First-principles data

crystal & space group & theory & ΔH$_{f}$ [eV atom⁻¹] \\
\hline
VAuO$_{4}$ & P4/n & r2SCAN & -1.48 \\
TaSbO4 & Cc & r2SCAN & -2.42 \\